Calculated properties

Y₆Sb₂As₃Te (P1̄, triclinic), substitutional W impurity at the Sb site, 1 in 6 by PET-OMat-S (machine-learned potential) => substitutional energy 6.70 eV